Computed values

adsorbed H atom on H-precovered Ru(10-15), precoverage 14.8 × 10¹⁴ cm⁻², in-plane cell area 1.35 nm²; rev-vdW-DF2 (remark: the layer has a lower arrangement that the search missed); shortest adsorbate-to-substrate H–Ru bond distance: 1.79 angstrom